Relaxed structures from a DFT study of Mn on Pt's site in free-standing monolayer 1T-PtSe2

They can include metastable forms and reference structures, such as a clean host or a free molecule. Learned potentials proposed many of the starting structures, and made any amorphous part.

A slab (MnPt24Se50, charge +2, net moment 1 μB), relaxed in r2SCAN+rVV10:
75
Lattice="18.4222 0 0 -9.2111 15.9541 0 0 0 19" pbc="T T F"
Se 1.811 1.058 8.134
Se 16.606 1.051 8.128
Se 9.202 13.852 8.141
Se 5.498 1.055 8.174
Se 9.212 1.052 8.174
Se 12.922 1.051 8.172
Se 3.672 4.246 8.168
Se 7.368 4.245 8.168
Se 11.064 4.246 8.171
Se 14.758 4.242 8.17
Se 0.005 4.253 8.16
Se -1.838 7.447 8.173
Se 1.84 7.447 8.173
Se 5.525 7.446 8.173
Se 9.216 7.446 8.169
Se 12.903 7.449 8.175
Se -3.69 10.645 8.175
Se -0.003 10.638 8.176
Se 3.684 10.639 8.176
Se 7.372 10.65 8.174
Se 11.046 10.658 8.177
Se -5.55 13.835 8.172
Se -1.854 13.825 8.173
Se 1.847 13.822 8.174
Se 5.536 13.824 8.168
Pt 3.644 0.005 9.505
Pt 7.353 0.001 9.499
Pt 11.068 -0.001 9.499
Pt -1.82 3.166 9.49
Pt 1.831 3.176 9.494
Pt 5.518 3.188 9.497
Pt 9.215 3.185 9.498
Pt 12.912 3.182 9.497
Pt -3.677 6.372 9.499
Pt 0.001 6.378 9.499
Pt 3.681 6.376 9.498
Pt 7.371 6.378 9.495
Pt 11.058 6.378 9.498
Pt -1.848 9.576 9.502
Pt 1.839 9.575 9.504
Pt 5.53 9.578 9.501
Pt 9.21 9.575 9.5
Pt 12.888 9.582 9.502
Pt -3.702 12.773 9.503
Pt -0.005 12.768 9.501
Pt 3.691 12.765 9.505
Pt 7.379 12.776 9.505
Pt 11.03 12.786 9.51
Pt 5.565 15.949 9.495
Mn 9.208 15.952 9.5
Se 3.673 2.13 10.833
Se 7.364 2.131 10.825
Se 11.064 2.128 10.825
Se 14.76 2.118 10.828
Se -1.835 5.295 10.823
Se 1.839 5.304 10.825
Se 5.526 5.315 10.824
Se 9.213 5.315 10.823
Se 12.9 5.309 10.826
Se -3.693 8.506 10.826
Se -0.006 8.507 10.831
Se 3.685 8.507 10.826
Se 7.37 8.506 10.826
Se 11.049 8.507 10.827
Se -5.549 11.713 10.831
Se -1.854 11.709 10.829
Se 1.84 11.707 10.831
Se 5.538 11.708 10.832
Se 9.206 11.7 10.841
Se -3.712 14.905 10.827
Se -0.002 14.902 10.823
Se 3.71 14.899 10.826
Se 0.007 2.099 10.859
Se -7.397 14.903 10.872
Se 7.396 14.895 10.867

A slab (MnPt24Se50, charge +1, net moment 2 μB), relaxed in r2SCAN+rVV10:
75
Lattice="18.4222 0 0 -9.2111 15.9541 0 0 0 19" pbc="T T F"
Se 1.81 1.066 8.144
Se 16.606 1.057 8.126
Se 5.495 1.056 8.18
Se 9.209 1.053 8.177
Se 12.92 1.052 8.168
Se 7.366 4.247 8.169
Se 11.06 4.248 8.169
Se 14.755 4.248 8.164
Se 0.006 4.264 8.159
Se 3.673 4.254 8.17
Se 5.524 7.448 8.175
Se 9.214 7.447 8.171
Se -1.84 7.453 8.176
Se 1.84 7.454 8.178
Se 12.9 7.453 8.177
Se -3.692 10.649 8.183
Se -0.004 10.643 8.183
Se 3.683 10.64 8.181
Se 7.37 10.647 8.178
Se 11.045 10.66 8.186
Se -5.553 13.837 8.186
Se -1.857 13.827 8.182
Se 1.847 13.824 8.178
Se 5.537 13.822 8.17
Se 9.201 13.854 8.155
Pt 3.644 0.006 9.512
Pt 7.353 0.001 9.502
Pt 11.07 -0.001 9.496
Pt -1.82 3.171 9.478
Pt 1.833 3.184 9.491
Pt 5.518 3.189 9.496
Pt 9.214 3.184 9.495
Pt 12.913 3.182 9.489
Pt -3.677 6.373 9.495
Pt 0.002 6.382 9.498
Pt 3.682 6.379 9.498
Pt 7.371 6.376 9.492
Pt 11.059 6.377 9.495
Pt -1.847 9.577 9.505
Pt 1.841 9.577 9.508
Pt 5.529 9.574 9.503
Pt 9.21 9.571 9.502
Pt 12.888 9.582 9.506
Pt -3.701 12.772 9.512
Pt -0.003 12.769 9.505
Pt 3.693 12.765 9.505
Pt 7.377 12.768 9.508
Pt 11.031 12.782 9.521
Pt 5.567 15.948 9.487
Mn 9.21 15.952 9.5
Se 0.01 2.098 10.844
Se 3.674 2.131 10.83
Se 7.365 2.129 10.821
Se 11.068 2.126 10.817
Se 14.765 2.115 10.814
Se -1.833 5.293 10.815
Se 1.841 5.306 10.821
Se 5.529 5.313 10.819
Se 9.216 5.311 10.816
Se 12.904 5.305 10.818
Se -3.689 8.502 10.824
Se -0.003 8.506 10.83
Se 3.688 8.505 10.826
Se 7.372 8.499 10.822
Se 11.052 8.502 10.825
Se -5.545 11.707 10.837
Se -1.849 11.706 10.832
Se 1.845 11.706 10.831
Se 5.539 11.7 10.83
Se 9.205 11.69 10.842
Se -3.709 14.902 10.831
Se 0.003 14.901 10.822
Se 3.716 14.898 10.819
Se -7.395 14.897 10.874
Se 7.398 14.887 10.856

A slab (MnPt24Se50, charge +1, net moment 4 μB), relaxed in r2SCAN+rVV10:
75
Lattice="18.4222 0 0 -9.2111 15.9541 0 0 0 19" pbc="T T F"
Se 1.812 1.059 8.148
Se 16.605 1.055 8.14
Se 5.502 1.058 8.176
Se 9.209 1.057 8.175
Se 12.916 1.057 8.169
Se 14.752 4.248 8.167
Se 0.002 4.259 8.164
Se 3.671 4.251 8.17
Se 7.364 4.251 8.17
Se 11.058 4.251 8.17
Se 5.523 7.45 8.175
Se 9.211 7.449 8.171
Se -1.841 7.451 8.174
Se 1.839 7.451 8.175
Se 12.898 7.452 8.175
Se -3.691 10.646 8.179
Se -0.003 10.642 8.18
Se 3.684 10.642 8.178
Se 7.37 10.651 8.176
Se 11.046 10.657 8.18
Se -5.545 13.835 8.18
Se -1.853 13.828 8.179
Se 1.846 13.826 8.177
Se 5.534 13.828 8.171
Se 9.206 13.856 8.155
Pt 3.653 0.003 9.505
Pt 7.356 0 9.501
Pt 11.066 0 9.497
Pt -1.825 3.174 9.488
Pt 1.831 3.179 9.494
Pt 5.518 3.188 9.496
Pt 9.213 3.186 9.496
Pt 12.908 3.185 9.492
Pt -3.678 6.374 9.496
Pt 0.001 6.38 9.498
Pt 3.681 6.377 9.498
Pt 7.369 6.378 9.495
Pt 11.057 6.379 9.496
Pt -5.533 9.58 9.503
Pt -1.845 9.575 9.503
Pt 1.842 9.575 9.504
Pt 5.53 9.577 9.502
Pt 9.21 9.574 9.501
Pt -3.696 12.769 9.507
Pt -0.002 12.768 9.503
Pt 3.692 12.765 9.504
Pt 7.379 12.775 9.505
Pt 11.036 12.78 9.511
Mn -9.212 15.952 9.501
Pt 5.557 15.951 9.493
Se 0.004 2.098 10.846
Se 3.675 2.126 10.828
Se 7.365 2.128 10.822
Se 11.064 2.126 10.82
Se 14.756 2.118 10.82
Se -1.835 5.297 10.819
Se 1.841 5.302 10.822
Se 5.527 5.312 10.821
Se 9.214 5.312 10.819
Se 12.902 5.308 10.82
Se -3.687 8.502 10.824
Se 0 8.505 10.828
Se 3.688 8.504 10.824
Se 7.372 8.503 10.824
Se 11.052 8.504 10.825
Se -5.541 11.706 10.832
Se -1.846 11.703 10.83
Se 1.846 11.703 10.829
Se 5.541 11.703 10.828
Se 9.209 11.695 10.836
Se -3.704 14.898 10.829
Se 0.002 14.897 10.822
Se 3.709 14.896 10.822
Se -7.394 14.899 10.86
Se 7.396 14.894 10.853

A slab (MnPt24Se50, net moment 3 μB), relaxed in r2SCAN+rVV10:
75
Lattice="18.4222 0 0 -9.2111 15.9541 0 0 0 19" pbc="T T F"
Se 1.822 1.052 8.156
Se 5.512 1.058 8.178
Se 9.211 1.059 8.177
Se 12.911 1.058 8.176
Se 16.601 1.052 8.156
Se 0 4.249 8.177
Se 3.672 4.245 8.177
Se 14.75 4.245 8.177
Se 7.366 4.252 8.174
Se 11.057 4.253 8.173
Se -1.84 7.443 8.179
Se 1.84 7.443 8.179
Se 5.523 7.447 8.178
Se 9.211 7.449 8.173
Se 12.9 7.448 8.177
Se -3.685 10.64 8.179
Se 0 10.636 8.181
Se 3.685 10.639 8.179
Se 7.371 10.651 8.175
Se 11.051 10.652 8.176
Se -5.531 13.83 8.177
Se -1.846 13.826 8.18
Se 1.845 13.825 8.179
Se 5.531 13.83 8.176
Se 9.212 13.851 8.154
Mn -0.001 -0.001 9.501
Pt 3.665 0 9.501
Pt 7.361 0 9.5
Pt 11.062 0 9.499
Pt 14.757 0 9.499
Pt -1.833 3.175 9.5
Pt 1.833 3.175 9.501
Pt 5.522 3.188 9.498
Pt 9.211 3.189 9.497
Pt 12.901 3.188 9.497
Pt -3.68 6.375 9.5
Pt 0 6.376 9.503
Pt 3.681 6.375 9.5
Pt 7.368 6.382 9.497
Pt 11.055 6.382 9.497
Pt -5.531 9.58 9.5
Pt -1.843 9.572 9.502
Pt 1.843 9.572 9.503
Pt 5.531 9.579 9.5
Pt 9.211 9.578 9.497
Pt -7.378 12.78 9.5
Pt -3.689 12.767 9.503
Pt 0 12.765 9.503
Pt 3.69 12.766 9.503
Pt 7.378 12.779 9.498
Se 0 2.103 10.845
Se 3.68 2.124 10.825
Se 7.366 2.129 10.821
Se 11.057 2.128 10.82
Se 14.743 2.124 10.823
Se -1.84 5.303 10.823
Se 1.84 5.303 10.823
Se 5.526 5.315 10.821
Se 9.212 5.318 10.818
Se 12.896 5.315 10.82
Se -3.688 8.507 10.822
Se 0 8.505 10.826
Se 3.689 8.507 10.822
Se 7.372 8.511 10.82
Se 11.051 8.511 10.82
Se -5.539 11.709 10.823
Se -1.845 11.702 10.827
Se 1.846 11.702 10.826
Se 5.54 11.71 10.822
Se 9.211 11.706 10.823
Se -7.389 14.903 10.846
Se -3.699 14.897 10.824
Se 0.001 14.895 10.822
Se 3.699 14.897 10.822
Se 7.389 14.901 10.845

A slab (MnPt24Se50, net moment 5 μB), relaxed in r2SCAN+rVV10:
75
Lattice="18.4222 0 0 -9.2111 15.9541 0 0 0 19" pbc="T T F"
Se 16.41 1.163 7.985
Se 1.843 1.055 8.162
Se 5.497 1.057 8.194
Se 9.21 1.06 8.176
Se 12.896 1.055 8.151
Se 3.679 4.246 8.182
Se 7.365 4.249 8.182
Se 0.015 4.251 8.157
Se 11.053 4.255 8.167
Se 14.746 4.26 8.152
Se -1.841 7.449 8.177
Se 1.844 7.446 8.177
Se 5.527 7.445 8.181
Se 12.899 7.448 8.176
Se 9.214 7.451 8.182
Se -3.691 10.65 8.193
Se -0.003 10.639 8.182
Se 3.685 10.635 8.177
Se 7.374 10.644 8.181
Se 11.044 10.665 8.193
Se -5.545 13.838 8.215
Se -1.857 13.827 8.193
Se 1.84 13.825 8.177
Se 5.538 13.817 8.156
Se 9.22 13.832 8.162
Pt 7.36 0.003 9.508
Pt 14.768 0.004 9.451
Mn 18.419 0.001 9.496
Pt 1.837 3.181 9.501
Pt 5.52 3.189 9.511
Pt 9.215 3.188 9.498
Pt 12.907 3.185 9.473
Pt 16.592 3.164 9.452
Pt -3.677 6.375 9.497
Pt 0.002 6.375 9.494
Pt 3.682 6.377 9.503
Pt 7.37 6.381 9.503
Pt 11.058 6.38 9.499
Pt -1.845 9.574 9.506
Pt 1.842 9.573 9.502
Pt 5.53 9.577 9.502
Pt 9.21 9.579 9.51
Pt 12.889 9.579 9.508
Pt -3.695 12.77 9.531
Pt -0.002 12.766 9.506
Pt 3.692 12.765 9.493
Pt 7.375 12.773 9.5
Pt 1.853 15.952 9.496
Pt -7.38 12.79 9.55
Pt -5.557 15.95 9.551
Se -0.008 2.119 10.837
Se 3.674 2.138 10.846
Se 7.372 2.129 10.828
Se 11.07 2.128 10.811
Se 14.757 2.116 10.787
Se -1.831 5.288 10.811
Se 1.838 5.309 10.822
Se 5.527 5.319 10.828
Se 9.216 5.316 10.823
Se 12.903 5.304 10.812
Se -3.686 8.506 10.829
Se -0.001 8.503 10.823
Se 3.685 8.509 10.824
Se 7.369 8.509 10.827
Se 11.053 8.506 10.828
Se -1.841 11.699 10.837
Se 1.848 11.705 10.823
Se 5.533 11.709 10.821
Se 9.197 11.704 10.845
Se 0.003 14.894 10.829
Se 3.717 14.897 10.809
Se 7.372 14.901 10.837
Se -5.534 11.695 10.852
Se -3.684 14.899 10.852
Se -7.198 14.791 11.015

A slab (MnPt24Se50, charge +1, net moment 2 μB), relaxed in HSE06:
75
Lattice="18.4601 0 0 -9.23 15.9869 0 0 0 19" pbc="T T F"
Se 16.616 1.08 8.129
Se 1.84 1.087 8.151
Se 5.508 1.057 8.202
Se 9.229 1.052 8.2
Se 12.95 1.053 8.188
Se 0.008 4.28 8.176
Se 3.687 4.267 8.188
Se 7.384 4.254 8.189
Se 11.084 4.255 8.187
Se 14.785 4.261 8.18
Se -1.842 7.472 8.2
Se 1.847 7.472 8.202
Se 5.538 7.463 8.197
Se 9.235 7.46 8.192
Se 12.928 7.468 8.198
Se -3.697 10.67 8.211
Se -0.002 10.665 8.21
Se 3.693 10.661 8.207
Se 7.387 10.665 8.204
Se 11.07 10.677 8.211
Se 5.552 13.847 8.195
Se -5.562 13.862 8.212
Se -1.86 13.854 8.209
Se 1.852 13.85 8.203
Se 9.222 13.856 8.174
Mn 0.002 -0.001 9.501
Pt 3.655 0.004 9.513
Pt 7.369 0 9.505
Pt -1.825 3.186 9.473
Pt 1.843 3.199 9.486
Pt 5.532 3.196 9.494
Pt 9.235 3.189 9.493
Pt 12.94 3.189 9.484
Pt -3.684 6.388 9.494
Pt 0.004 6.399 9.499
Pt 3.692 6.394 9.498
Pt 7.388 6.387 9.492
Pt 11.083 6.387 9.493
Pt -1.849 9.597 9.511
Pt 1.847 9.597 9.512
Pt 5.542 9.59 9.505
Pt 9.23 9.586 9.505
Pt 12.918 9.596 9.509
Pt -3.706 12.796 9.518
Pt -0.001 12.795 9.509
Pt 3.702 12.789 9.508
Pt 7.391 12.786 9.515
Pt 11.059 12.798 9.528
Pt 1.865 15.985 9.497
Pt 5.579 15.981 9.487
Se 0.012 2.129 10.827
Se 3.682 2.138 10.807
Se 7.382 2.134 10.799
Se 11.094 2.131 10.794
Se 14.796 2.123 10.789
Se -1.836 5.307 10.792
Se 1.847 5.319 10.799
Se 5.542 5.323 10.796
Se 9.236 5.319 10.793
Se 12.931 5.314 10.792
Se -3.694 8.517 10.805
Se -0.001 8.524 10.811
Se 3.696 8.521 10.807
Se 7.388 8.512 10.802
Se 11.076 8.513 10.804
Se -5.551 11.724 10.822
Se -1.85 11.73 10.815
Se 1.85 11.731 10.813
Se 5.547 11.719 10.814
Se 9.226 11.706 10.826
Se -3.716 14.932 10.814
Se 0.005 14.933 10.802
Se 3.726 14.928 10.799
Se -7.382 14.905 10.871
Se 7.394 14.898 10.85

A slab (MnPt24Se50, net moment 3 μB), relaxed in HSE06:
75
Lattice="18.4601 0 0 -9.23 15.9869 0 0 0 19" pbc="T T F"
Se 1.849 1.068 8.169
Se 5.528 1.061 8.196
Se 9.23 1.062 8.197
Se 12.932 1.061 8.197
Se 16.611 1.068 8.169
Se 0 4.262 8.198
Se 3.683 4.257 8.196
Se 7.382 4.262 8.193
Se 11.078 4.262 8.193
Se 14.777 4.257 8.196
Se -1.844 7.46 8.201
Se 1.844 7.46 8.201
Se 5.535 7.463 8.197
Se 9.23 7.463 8.193
Se 12.925 7.463 8.197
Se -3.692 10.661 8.201
Se 0 10.658 8.203
Se 3.692 10.661 8.202
Se 7.385 10.668 8.197
Se 11.075 10.669 8.197
Se -5.539 13.856 8.199
Se -1.848 13.853 8.201
Se 1.848 13.853 8.202
Se 5.539 13.856 8.199
Se 9.23 13.851 8.17
Mn 0 0 9.5
Pt 3.681 0 9.5
Pt 7.379 0 9.499
Pt 11.082 0 9.5
Pt 14.78 0 9.5
Pt -1.841 3.188 9.499
Pt 1.841 3.188 9.499
Pt 5.535 3.196 9.495
Pt 9.23 3.197 9.495
Pt 12.925 3.196 9.495
Pt -3.689 6.39 9.499
Pt 0 6.392 9.503
Pt 3.689 6.39 9.499
Pt 7.383 6.395 9.495
Pt 11.077 6.395 9.495
Pt -5.541 9.597 9.5
Pt -1.847 9.592 9.503
Pt 1.847 9.592 9.504
Pt 5.541 9.597 9.5
Pt 9.23 9.595 9.496
Pt -7.389 12.799 9.5
Pt -3.695 12.791 9.504
Pt 0 12.79 9.504
Pt 3.695 12.791 9.505
Pt 7.389 12.799 9.5
Se 0 2.136 10.83
Se 3.691 2.131 10.8
Se 7.382 2.133 10.797
Se 11.078 2.133 10.798
Se 14.77 2.131 10.8
Se -1.845 5.319 10.802
Se 1.845 5.318 10.802
Se 5.538 5.326 10.797
Se 9.23 5.329 10.796
Se 12.922 5.327 10.798
Se -3.695 8.525 10.801
Se 0 8.524 10.806
Se 3.695 8.524 10.801
Se 7.386 8.527 10.798
Se 11.074 8.527 10.798
Se -5.547 11.73 10.803
Se -1.848 11.725 10.807
Se 1.848 11.725 10.807
Se 5.547 11.73 10.803
Se 9.23 11.725 10.801
Se -7.38 14.919 10.831
Se -3.702 14.926 10.803
Se 0 14.925 10.801
Se 3.702 14.926 10.803
Se 7.38 14.918 10.831

A slab (MnPt24Se50, charge +2, net moment 1 μB), relaxed in HSE06:
75
Lattice="18.4601 0 0 -9.23 15.9869 0 0 0 19" pbc="T T F"
Se 1.843 1.084 8.141
Se 16.618 1.074 8.127
Se 9.231 1.049 8.195
Se 5.509 1.054 8.195
Se 12.951 1.05 8.187
Se 0.008 4.274 8.176
Se 3.684 4.262 8.183
Se 7.384 4.253 8.182
Se 11.086 4.253 8.182
Se 14.788 4.257 8.18
Se -1.841 7.468 8.199
Se 1.844 7.468 8.2
Se 5.536 7.463 8.192
Se 9.235 7.46 8.183
Se 12.931 7.466 8.194
Se -3.695 10.668 8.207
Se -0.002 10.661 8.21
Se 3.691 10.66 8.206
Se 7.386 10.665 8.196
Se 11.07 10.677 8.201
Se -1.858 13.849 8.207
Se 1.852 13.846 8.204
Se 5.55 13.845 8.192
Se 9.221 13.847 8.157
Se -5.56 13.859 8.204
Mn 0 -0.001 9.5
Pt 3.653 0.005 9.509
Pt 7.368 0.001 9.502
Pt 11.092 -0.001 9.498
Pt -1.825 3.184 9.479
Pt 1.84 3.197 9.488
Pt 5.531 3.196 9.489
Pt 9.234 3.192 9.489
Pt 12.939 3.19 9.485
Pt -3.685 6.389 9.495
Pt 0.001 6.398 9.502
Pt 3.69 6.393 9.497
Pt 7.386 6.39 9.487
Pt 11.08 6.39 9.488
Pt -1.851 9.597 9.513
Pt 1.844 9.596 9.515
Pt 5.54 9.593 9.504
Pt 9.229 9.59 9.499
Pt 12.915 9.599 9.505
Pt -3.708 12.797 9.518
Pt -0.003 12.795 9.513
Pt 3.7 12.79 9.513
Pt 7.391 12.79 9.512
Pt 11.056 12.802 9.521
Pt 5.577 15.982 9.491
Se 0.009 2.138 10.842
Se 3.68 2.141 10.809
Se 7.379 2.14 10.798
Se 11.089 2.137 10.795
Se 14.792 2.127 10.797
Se -1.841 5.311 10.8
Se 1.844 5.322 10.804
Se 5.54 5.327 10.795
Se 9.232 5.326 10.791
Se 12.925 5.32 10.794
Se -3.701 8.522 10.807
Se -0.005 8.528 10.818
Se 3.695 8.524 10.81
Se 7.386 8.518 10.8
Se 11.071 8.52 10.802
Se -5.558 11.731 10.821
Se -1.855 11.734 10.821
Se 1.846 11.733 10.821
Se 5.548 11.725 10.818
Se 9.224 11.714 10.826
Se -3.72 14.938 10.814
Se 0 14.938 10.805
Se 3.722 14.933 10.805
Se -7.388 14.914 10.873
Se 7.389 14.905 10.859

A slab (MnPt24Se50, charge -1, net moment 4 μB), relaxed in r2SCAN+rVV10:
75
Lattice="18.4222 0 0 -9.2111 15.9541 0 0 0 19" pbc="T T F"
Se 16.451 1.138 8.051
Se 1.86 1.045 8.165
Se 5.522 1.064 8.177
Se 9.212 1.071 8.17
Se 12.893 1.063 8.167
Se 0 4.245 8.174
Se 3.679 4.243 8.181
Se 7.363 4.257 8.183
Se 11.045 4.259 8.173
Se 14.737 4.258 8.167
Se -1.845 7.443 8.177
Se 1.844 7.44 8.173
Se 5.527 7.446 8.181
Se 9.207 7.45 8.183
Se 12.889 7.441 8.17
Se -3.685 10.636 8.186
Se 0.003 10.635 8.173
Se 3.69 10.638 8.173
Se 7.376 10.647 8.182
Se 11.051 10.641 8.178
Se -5.525 13.826 8.199
Se -1.843 13.827 8.186
Se 1.844 13.831 8.177
Se 5.535 13.832 8.174
Se 9.236 13.821 8.166
Mn 0 -0.001 9.501
Pt 7.37 -0.002 9.504
Pt 11.053 0.001 9.499
Pt 14.742 0.009 9.483
Pt 1.833 3.174 9.5
Pt 5.521 3.186 9.507
Pt 9.208 3.192 9.502
Pt 12.894 3.192 9.488
Pt 16.574 3.184 9.483
Pt -3.686 6.382 9.499
Pt 0 6.374 9.496
Pt 3.68 6.374 9.501
Pt 7.366 6.384 9.507
Pt 11.051 6.384 9.502
Pt -5.525 9.573 9.504
Pt -1.839 9.57 9.501
Pt 1.846 9.57 9.496
Pt 5.531 9.58 9.502
Pt 9.212 9.58 9.507
Pt -7.363 12.77 9.519
Pt -3.683 12.762 9.515
Pt 0.004 12.762 9.501
Pt 3.691 12.768 9.496
Pt 7.379 12.78 9.501
Pt -5.53 15.946 9.518
Se -0.024 2.132 10.835
Se 3.676 2.122 10.827
Se 7.368 2.123 10.826
Se 11.054 2.127 10.817
Se 14.737 2.128 10.803
Se -1.839 5.313 10.825
Se 1.836 5.307 10.821
Se 5.521 5.316 10.83
Se 9.209 5.319 10.83
Se 12.896 5.318 10.817
Se -3.678 8.513 10.833
Se 0.005 8.504 10.82
Se 3.685 8.508 10.822
Se 7.368 8.515 10.83
Se 11.056 8.512 10.826
Se -5.526 11.697 10.836
Se -1.834 11.695 10.83
Se 1.849 11.698 10.82
Se 5.533 11.711 10.821
Se 9.212 11.71 10.828
Se -3.681 14.891 10.836
Se 0 14.883 10.833
Se 3.691 14.89 10.825
Se 7.352 14.909 10.836
Se -7.24 14.817 10.949

A slab (MnPt24Se50, charge -1, net moment 2 μB), relaxed in r2SCAN+rVV10:
75
Lattice="18.4222 0 0 -9.2111 15.9541 0 0 0 19" pbc="T T F"
Se 16.61 1.047 8.15
Se 1.816 1.052 8.169
Se 5.507 1.063 8.184
Se 9.214 1.059 8.177
Se 12.908 1.061 8.177
Se 14.747 4.245 8.178
Se -0.013 4.257 8.165
Se 3.683 4.25 8.182
Se 7.363 4.252 8.178
Se 11.055 4.252 8.17
Se -1.842 7.443 8.175
Se 1.842 7.444 8.177
Se 5.532 7.442 8.177
Se 12.901 7.445 8.179
Se 9.209 7.45 8.179
Se -3.692 10.64 8.169
Se -0.006 10.64 8.181
Se 3.685 10.636 8.174
Se 7.371 10.638 8.18
Se 11.046 10.653 8.183
Se -5.547 13.841 8.176
Se -1.848 13.832 8.17
Se 1.843 13.828 8.173
Se 5.518 13.837 8.158
Se 9.207 13.854 8.169
Pt 3.66 0.003 9.506
Pt 7.361 0.001 9.498
Pt -1.828 3.169 9.493
Pt 1.839 3.18 9.503
Pt 5.519 3.189 9.506
Pt 9.217 3.186 9.5
Pt 12.9 3.188 9.5
Pt -3.678 6.374 9.501
Pt 0.004 6.373 9.497
Pt 3.684 6.38 9.501
Pt 7.371 6.379 9.503
Pt 11.06 6.379 9.5
Pt -5.531 9.579 9.498
Pt -1.849 9.576 9.499
Pt 1.841 9.574 9.498
Pt 5.527 9.573 9.5
Pt 9.209 9.58 9.504
Pt -7.381 12.783 9.505
Pt -3.685 12.763 9.498
Pt -0.005 12.768 9.499
Pt 3.694 12.764 9.494
Pt 7.372 12.772 9.501
Mn -9.203 15.95 9.493
Pt 1.851 15.952 9.498
Pt 5.553 15.952 9.491
Se 0.008 2.098 10.827
Se 3.695 2.114 10.842
Se 7.371 2.125 10.825
Se 11.06 2.122 10.826
Se 14.757 2.114 10.821
Se -1.834 5.299 10.816
Se 1.841 5.326 10.829
Se 5.527 5.317 10.827
Se 9.218 5.314 10.82
Se 12.903 5.313 10.828
Se -3.688 8.508 10.82
Se 0.003 8.503 10.823
Se 3.68 8.511 10.824
Se 7.37 8.509 10.825
Se 11.055 8.51 10.825
Se -5.535 11.708 10.819
Se -1.84 11.7 10.832
Se 1.849 11.702 10.822
Se 5.52 11.697 10.826
Se 9.227 11.698 10.836
Se -3.695 14.892 10.819
Se -0.001 14.895 10.819
Se 3.705 14.892 10.812
Se 7.398 14.899 10.825
Se -7.394 14.905 10.85

A slab (MnPt24Se50, charge -2, net moment 3 μB), relaxed in r2SCAN+rVV10:
75
Lattice="18.4222 0 0 -9.2111 15.9541 0 0 0 19" pbc="T T F"
Se 16.455 1.135 8.047
Se 1.862 1.041 8.166
Se 5.518 1.068 8.183
Se 9.216 1.066 8.168
Se 12.891 1.066 8.17
Se -0.012 4.248 8.158
Se 3.683 4.245 8.183
Se 7.356 4.258 8.188
Se 11.045 4.26 8.17
Se 14.735 4.257 8.17
Se -1.847 7.445 8.179
Se 1.841 7.444 8.164
Se 5.534 7.441 8.184
Se 12.897 7.44 8.168
Se 9.201 7.455 8.188
Se -3.691 10.637 8.172
Se -0.002 10.637 8.178
Se 3.685 10.637 8.164
Se 7.377 10.642 8.183
Se 11.045 10.642 8.182
Se -5.538 13.834 8.194
Se -1.846 13.832 8.173
Se 1.839 13.832 8.178
Se 5.527 13.84 8.159
Se 9.24 13.822 8.167
Mn 0.003 -0.001 9.495
Pt 11.053 0.002 9.501
Pt 14.745 0.007 9.478
Pt 1.836 3.175 9.499
Pt 5.515 3.189 9.514
Pt 9.217 3.186 9.503
Pt 12.891 3.193 9.493
Pt 16.578 3.181 9.479
Pt 0.007 6.369 9.489
Pt 3.684 6.375 9.501
Pt 7.368 6.382 9.513
Pt 11.06 6.38 9.503
Pt 14.736 6.381 9.501
Pt -5.521 9.572 9.502
Pt -1.847 9.574 9.501
Pt 1.846 9.57 9.491
Pt 5.532 9.577 9.501
Pt 9.207 9.583 9.513
Pt -7.363 12.771 9.521
Pt -3.676 12.758 9.509
Pt -0.002 12.767 9.501
Pt 3.699 12.764 9.488
Pt 7.379 12.777 9.499
Pt -5.531 15.946 9.521
Pt -1.839 15.95 9.502
Se -0.023 2.129 10.827
Se 3.687 2.113 10.841
Se 7.375 2.121 10.825
Se 11.06 2.121 10.83
Se 14.752 2.119 10.806
Se -1.83 5.31 10.819
Se 1.838 5.311 10.818
Se 5.53 5.315 10.841
Se 9.216 5.315 10.827
Se 12.903 5.315 10.829
Se -3.683 8.512 10.835
Se 0.014 8.496 10.816
Se 3.68 8.512 10.82
Se 7.373 8.508 10.84
Se 11.062 8.507 10.825
Se -5.521 11.697 10.831
Se -1.83 11.693 10.835
Se 1.86 11.694 10.816
Se 5.531 11.707 10.818
Se 9.224 11.706 10.84
Se -3.679 14.888 10.832
Se -0.002 14.888 10.836
Se 3.697 14.884 10.819
Se 7.355 14.91 10.828
Se -7.242 14.818 10.953

A slab (MnPt24Se50, charge -2, net moment 5 μB), relaxed in r2SCAN+rVV10:
75
Lattice="18.4222 0 0 -9.2111 15.9541 0 0 0 19" pbc="T T F"
Se 1.943 1.12 8.103
Se 16.482 1.12 8.105
Se 9.212 13.712 8.103
Se 5.528 1.067 8.17
Se 9.213 1.077 8.163
Se 12.898 1.067 8.172
Se 0.002 4.247 8.187
Se 3.689 4.251 8.171
Se 7.372 4.254 8.178
Se 11.054 4.254 8.179
Se 14.736 4.251 8.172
Se -1.846 7.441 8.179
Se 1.849 7.442 8.18
Se 5.54 7.438 8.163
Se 9.213 7.443 8.178
Se 12.885 7.437 8.163
Se -3.688 10.632 8.179
Se 0.002 10.635 8.168
Se 3.691 10.633 8.179
Se 7.374 10.634 8.171
Se 11.051 10.633 8.171
Se -5.53 13.829 8.185
Se -1.84 13.832 8.179
Se 1.844 13.832 8.179
Se 5.533 13.829 8.187
Mn 0.001 -0.001 9.5
Pt 3.685 -0.001 9.5
Pt 7.376 -0.001 9.5
Pt 11.05 -0.001 9.501
Pt 14.74 -0.001 9.501
Pt -1.84 3.189 9.501
Pt 1.844 3.189 9.501
Pt 5.525 3.188 9.5
Pt 9.213 3.19 9.503
Pt 12.901 3.188 9.501
Pt -3.685 6.385 9.501
Pt 0.002 6.377 9.502
Pt 3.689 6.385 9.501
Pt 7.371 6.381 9.503
Pt 11.055 6.381 9.503
Pt -5.522 9.567 9.5
Pt -1.84 9.572 9.499
Pt 1.843 9.572 9.499
Pt 5.526 9.567 9.501
Pt 9.213 9.576 9.5
Pt -7.368 12.763 9.5
Pt -3.686 12.765 9.501
Pt 0.001 12.762 9.499
Pt 3.689 12.765 9.502
Pt 7.371 12.763 9.5
Se 3.681 2.123 10.814
Se 7.37 2.121 10.822
Se 11.055 2.121 10.823
Se 14.745 2.123 10.816
Se -1.836 5.319 10.831
Se 1.84 5.318 10.831
Se 5.524 5.32 10.822
Se 9.213 5.317 10.833
Se 12.902 5.32 10.823
Se -3.671 8.515 10.839
Se 0.001 8.51 10.823
Se 3.674 8.515 10.839
Se 7.366 8.511 10.822
Se 11.06 8.511 10.822
Se -5.522 11.702 10.83
Se -1.84 11.698 10.822
Se 1.842 11.698 10.823
Se 5.525 11.702 10.83
Se 9.213 11.705 10.814
Se -3.684 14.886 10.829
Se 0.001 14.876 10.839
Se 3.687 14.885 10.831
Se 0.002 2.24 10.897
Se -7.268 14.833 10.896
Se 7.272 14.833 10.897
